First-principles data

[DFT-HSE06] wurtzite GaN (space group P63mc), Fe on Ga's site next to a vacancy of Ga, charge -3, spin 5/2, about C1 symmetry, nucleus: Ga with 4 N at 1.85 to 1.99 Å, 3.14 Å from the atom with the most spin (remark: the isotropic part lacks core polarization): isotropic ⁶⁹Ga hyperfine coupling a = 19.1 MHz, axial ⁶⁹Ga hyperfine coupling b (A∥ = a + 2b) = 1.57 MHz
[DFT (LDA)] Ce-substituted ZrO2 with the tetragonal P42/nmc structure and an Ce cation fraction of 6.25%, in-plane cell vectors of the polar phase's (111) plane scaled by +3% biaxial strain, own orientation of lowest energy, one special quasi-random Zr30Ce2O64 cell (remark: not checked against measurements; the tetragonal cell is distorted, and is tetragonal only on average): mean optical permittivity = 5.65
[B2GP-PLYP-D3(BJ)//ωB97X-D3(BJ)] gas-phase EI fragmentation HfS2 + e⁻ → [HfS]⁺ + S + 2e⁻ (remark: not checked against measurements): thermochemical threshold energy at 0 K = 12.10 eV
[transition-state theory on HSE06-D3(BJ)//r2SCAN+rVV10] slab of Si(111) whose top-layer atoms are each capped with one H, etch step (*Si)3Si(OH) + HF(g) → (*Si)2SiF(OH) + *SiH (HF breaking the Si-Si back bond), supercell cross-section 1.15 nm² (remark: r2SCAN+rVV10 missed its lab check on barriers): log10 of the rate of crossing the barrier in s⁻¹ (from the gas at 1 Torr, per free site, 25 °C) = -24.2, log10 of the rate of crossing the barrier in s⁻¹ (from the gas at 1 Torr, per free site, 250 °C) = -12.7, log10 of the rate of crossing the barrier in s⁻¹ (from the gas at 1 Torr, per free site, 600 °C) = -6.4, log10 of the rate constant of crossing the barrier in s⁻¹ (from the adsorbed state, 25 °C) = -21.7, log10 of the rate constant of crossing the barrier in s⁻¹ (from the adsorbed state, 250 °C) = -7.4, log10 of the rate constant of crossing the barrier in s⁻¹ (from the adsorbed state, 600 °C) = 0.2
[ωB97M-V/C-PCM//B3LYP-D4] aqueous-phase reaction between NH2OH and Si(OH)3(OAl(OH)2(H2O)) producing Al(OH)2(ONH2)(H2O) and Si(OH)4, solutes in molecular (undissociated) form, 1 M in pure water, implicit solvation only (remark: checked against only a few measurements): Gibbs energy of reaction at 25 °C = -4.9 kJ/mol
[LDA on r2SCAN+rVV10 geometries] Al in place of Hf paired with a vacancy of O at the 180° domain wall on (010) in polar orthorhombic (Pca21) HfO2, with the tetragonal pattern reversed and the polar layers in register, which is locally Pbca, charge +1, defect at (0, 0, 0) and (0.25, -0.25, -0.25) of the non-polar parent's cell, 3-fold O site, one defect per 53 Å² of wall (remark: not checked against measurements; uncorrected for its images' field, which can attract the wall): binding energy to the wall (positive if they attract) = -0.012 eV, size of its energy difference between the two domains = 0.265 eV
[r2SCAN+rVV10//rev-vdW-DF2] SiCl_ads → Cl_ads + Si_ads on the (111) surface of rhodium (remark: the same calculation in rev-vdW-DF2 missed its lab check; the slab's lower magnetic state isn't used): activation barrier from the adsorbed reactant = 0.81 eV
[DFT-HSE06] F-decorated O vacancy near the interface of amorphous Al2O3 on amorphous InGaZn4O7, distance from interface 1 into the amorphous InGaZn4O7: 6.4 Å (remark: one site in one model): net spin moment (charge state +1) = 0.00 μB, length of the F atom's shortest bond, to In (charge state +1) = 2.189 Å, intrinsic atomic orbital (IAO) charge of the F atom (charge state +1) = -0.59 e
[scalar-relativistic r2SCAN] Cl–Te pair (neutral atoms, isolated), most stable electronic state found within the spin-unrestricted approach: net number of unpaired spins (2 Å apart) = 1, net number of unpaired spins (2.2 Å apart) = 1
[transition-state theory on rev-vdW-DF2//r2SCAN+rVV10] a-Al2O3 with an OH site density of 7.2 sites/nm², reaction [C6H6N]* + GaMe3 → Me* + [C6H6N]GaMe2 (GaMe3 = trimethylgallium) at a full inhibitor layer of aniline (bound by aniline + OH* → C6H6N* + H2O; 4.5 per nm²), less one molecule per cell,, supercell area 1.11 nm², p_gas = 10 Pa (remark: not checked against measurements; an unconfirmed saddle; one patch of a glass that a learned potential made; the slab has a lower form; with estimated vibrations): log10 of the rate constant of the reaction from the adsorbed state in s⁻¹ (250 °C) = -3.1
[harmonic transition-state theory on r2SCAN+rVV10//rev-vdW-DF2] CH3C(CH)NC(CH3)(O)NC(CH2)CH2(ads) → CH3C(CH)NC(CH3)NC(CH2)CH2(ads) + O(ads) on the Cu(111) surface (remark: the same calculation in rev-vdW-DF2 missed its lab check on barriers): log10 of the forward rate constant in s⁻¹ (200 °C) = 9.3, log10 of the forward rate constant in s⁻¹ (300 °C) = 10.0, log10 of the forward rate constant in s⁻¹ (400 °C) = 10.5, log10 of the backward rate constant in s⁻¹ (300 °C, per site at unit coverages) = 3.8
[BEEF-vdW on rescaled rev-vdW-DF2 geometries] one phosphorus atom incorporated in MnP-type RhSi at the rhodium lattice site 0.5 Å below the (011) surface terminated by silicon, indexed with b < a < c, P off-site after relaxation (remark: the same calculation in rev-vdW-DF2 missed its lab check on pure metals; reference state: a whole plane shifted sideways, so it may depend on the slab's size): segregation energy (from the like site 3.3 Å deep, negative if this site is favored) = -1.29 eV
[DFT-PBEsol] Cl on O's site in a stack of amorphous SiO2 between TaN(001) electrodes with 4.0 more O per nm², 2.5 Å from the electrode's outer plane at interface 1, at a site bonded to 1 Si + 1 Ta, 8.0×10¹³ per cm² (remark: one site in one model; not checked against measurements): formation energy at the electrode's Fermi level (against Cl2 molecules and O2 molecules) = 2.58 eV
[ωB97X-D3(BJ)] gas-phase oxidative addition Rh(hfac)(CO) + NH3 → RhH(hfac)(NH2)(CO), hfac: hexafluoroacetylacetonate: reaction entropy at 298 K and 1 bar = -154.8 J/(mol K), zero-point contribution to the reaction enthalpy = 2.8 kJ/mol
[r2SCAN+rVV10] atomic H adsorbed on α-cristobalite SiO2(101) with 4.9 Si-H per nm², adsorbate loading of 0.61 per nm² (remark: at best metastable, as a reacted form is lower in r2SCAN+rVV10): shortest nonbonded distance from adsorbate H to surface Si = 3.29 Å
[DFT (LDA)] wurtzite AlN alloyed with Y at 25% of cation sites, where Y-containing and Y-free basal cation planes alternate, Al36Y12N48 cell at its equilibrium lattice parameters: longitudinal sound speed along c at open circuit = 8.58 km/s